DFT results

1. InGaZnO4 (R3m) with Sb on 4% of the Zn sites (4.9×10²⁰ cm⁻³), crystal with Ga and Zn in separate layers, periodic array of neutral dopants, at the undoped r2SCAN lattice, site symmetry m, no spin-orbit coupling: TASK on r2SCAN geometries (remark: the same calculation in HSE06 missed its lab check) optical bandgap increase with EF raised rigidly in the undoped host bands to give the same electron count 0.721 eV, electron optical mass (pristine host, rigid-band model, same carrier concentration) 0.369 m_0, unscreened plasma energy of the undoped host in the rigid-band approximation at the same electron concentration 1.35 eV
2. ZnTe (F-43m) with Sb replacing 3.12% of the Te atoms (5.6×10²⁰ cm⁻³), periodic array of neutral dopants, at the undoped r2SCAN+rVV10 lattice, no spin-orbit coupling: LAK on r2SCAN geometries (remark: the same calculation in HSE06 missed its lab check) optical band gap widening of the undoped host with the same number of holes in the rigid-band model 0.291 eV, m_opt (pristine host, rigid-band model, equal hole density) 0.528 m_0, unscreened plasmon energy of the undoped host at matched hole density in the rigid-band approximation (RBA) 1.21 eV
3. MgZnO2 (space group 26, Pmc2₁) with an Sb concentration of 6.6×10²⁰ cm⁻³ on Zn sites (3.12% of them), ordered alloy, periodic array of neutral dopants, at the undoped r2SCAN lattice, site symmetry m, no spin-orbit coupling: LAK on r2SCAN geometries (remark: the same calculation in HSE06 missed its lab check; another form is close in energy, and other methods may prefer it) optical bandgap increase with EF raised rigidly in the undoped host bands to give the same electron count 0.746 eV, electron optical mass (pristine host, rigid-band model, same carrier concentration) 0.441 m_0, unscreened plasma energy of the undoped host in the rigid-band approximation at the same electron concentration 1.44 eV
4. GaSb (F-43m) with Te on 6.25% of the Sb sites (1.1×10²¹ cm⁻³), periodic array of neutral dopants, at the undoped r2SCAN+rVV10 lattice, no spin-orbit coupling: r2SCAN (remark: the same calculation in HSE06 missed its lab check) optical bandgap increase with EF raised rigidly in the undoped host bands to give the same electron count 0.712 eV, electron optical mass (pristine host, rigid-band model, same carrier concentration) 0.204 m_0, unscreened plasma energy of the undoped host in the rigid-band approximation at the same electron concentration 2.72 eV
5. GaAlAs2 (P-4m2) doped with magnesium to 6.8×10²⁰ cm⁻³ (6.25% of the aluminum sites), ordered alloy, periodic array of neutral dopants, at the undoped r2SCAN lattice, no spin-orbit coupling: HSE06 on r2SCAN geometries (remark: this method missed its lab check) upward shift of the absorption onset energy 0.197 eV, optical effective mass of the valence-band holes 0.483 m_0, ħω_p 1.40 eV
6. GaAlAs2 (P-4m2) doped with cadmium to 3.4×10²⁰ cm⁻³ (3.12% of the gallium sites), ordered alloy, periodic array of neutral dopants, at the undoped r2SCAN lattice, no spin-orbit coupling: LAK on r2SCAN geometries (remark: the same calculation in HSE06 missed its lab check) optical band gap widening of the undoped host with the same number of holes in the rigid-band model 0.153 eV, m_opt (pristine host, rigid-band model, equal hole density) 0.483 m_0, unscreened plasmon energy of the undoped host at matched hole density in the rigid-band approximation (RBA) 0.988 eV
7. Al-substituted ZnTe (F-43m, Zn-site dopant fraction 6.25%, dopant concentration 1.1×10²¹ cm⁻³), periodic array of neutral dopants, at the undoped r2SCAN+rVV10 lattice, no spin-orbit coupling: TASK on r2SCAN geometries (remark: the same calculation in HSE06 missed its lab check) optical bandgap increase with EF raised rigidly in the undoped host bands to give the same electron count 0.683 eV, electron optical mass (pristine host, rigid-band model, same carrier concentration) 0.304 m_0, unscreened plasma energy of the undoped host in the rigid-band approximation at the same electron concentration 2.25 eV
8. GaSb (F-43m) with Si replacing 3.12% of the Sb atoms (5.5×10²⁰ cm⁻³), periodic array of neutral dopants, at the undoped r2SCAN+rVV10 lattice, no spin-orbit coupling: LAK on r2SCAN geometries (remark: the same calculation in HSE06 missed its lab check) optical band gap widening of the undoped host with the same number of holes in the rigid-band model 0.471 eV, m_opt (pristine host, rigid-band model, equal hole density) 0.325 m_0, unscreened plasmon energy of the undoped host at matched hole density in the rigid-band approximation (RBA) 1.53 eV
9. InAs (F-43m) with Hg replacing 1.56% of the In atoms (2.8×10²⁰ cm⁻³), periodic array of neutral dopants, at the undoped r2SCAN+rVV10 lattice, no spin-orbit coupling: r2SCAN (remark: the same calculation in HSE06 missed its lab check) optical band gap widening of the undoped host with the same number of holes in the rigid-band model 0.247 eV, m_opt (pristine host, rigid-band model, equal hole density) 0.468 m_0, unscreened plasmon energy of the undoped host at matched hole density in the rigid-band approximation (RBA) 0.904 eV